Computed values

LDA run on orthorhombic ZrCuAl (space group Imma) (remark: doubtful: it includes the strain energy of another functional's geometry) finished: formation energy = -0.40 eV/atom
HSE06 run on BaAl2SnO6 (space group P4/mmm) (remark: doubtful: it includes the strain energy of another functional's geometry) finished: formation energy = -2.28 eV/atom